Simulation summary

## BaCoF4 [I4/mcm]
r2SCAN+U results
ab-plane effective electron mass: 5.8 m0
electron mass parallel to the c-axis: 4.2 m0

## ordered LiI0.5Br0.5 [P3m1]
r2SCAN+rVV10 results
ab-plane effective electron mass: 0.43 m0
electron mass parallel to the c-axis: 0.37 m0

## Cu3AsS4 [Pmn2_1]
r2SCAN meta-GGA results
electron effective mass along a: 0.14 m0
electron effective mass along the b axis: 0.16 m0
electron mass parallel to the c-axis: 0.20 m0

## BaBi2Al2O7 [R32]
r2SCAN meta-GGA results
ab-plane effective electron mass: 0.60 m0
electron mass parallel to the c-axis: 48 m0